Calculations on an YAs contact to GaAs(110) with r2SCAN yield an interfacial energy of 0.615 J/m^2. Calculations on P-3m1 PtSe₂(0001) grown on Pm-3m NiAl(110) with r²SCAN+rVV10 yield a W_sep of 0.912 J/m^2, a shortest interfacial contact distance of 2.33 Å and a Φ(PtSe₂) − Φ(NiAl) of 0.0375 eV.